Computed values

Rb2BiOF5 in I4mm was studied in PBE0, where its lowest zone-centre optic mode frequency (negative when imaginary) equals -31.37 cm^-1.
Cu2LaZn2 in I4/mmm (+1% biaxial strain in the (110) plane) was studied in PET-OMAD-S (machine-learned potential), where its lowest zone-centre optic mode frequency (negative when imaginary) equals 87.50 cm^-1.
Within DFT-PBEsol, MoTa3W2 in P4/mmm is found to have a lowest zone-centre optic mode frequency (negative when imaginary) of 69.82 cm^-1, an ab-plane electron-phonon resistivity at 300 K of 5.098 micro-ohm cm, a ρc (phonon-limited, 300 K) of 6.137 micro-ohm cm, a λe-ph of 0.325 and an electron mean free path λ (300 K) of 14.19 nm.
MgO2Sr in P3_121 was studied in rigid-ion Morse (force field), where its lowest zone-centre optic mode frequency (negative when imaginary) equals 32.47 cm^-1.